Computed values

formula & space group & system & functional & remark & surface energy [J/m²] \\
\hline
TiHfCN (110) & P4/mmm & film 6.8 angstroms in thickness & LDA & doubtful: it includes the strain energy of another functional's geometry & 1.85 \\